Simulation summary

Compound & Symmetry & Case & Method & EA [eV] \\
\hline
LaCsTe$_{2}$ & #166 & (11$\bar{2}$0) slab, 9.4-Å-thick slab & hybrid DFT (HSE06) & 2.30 \\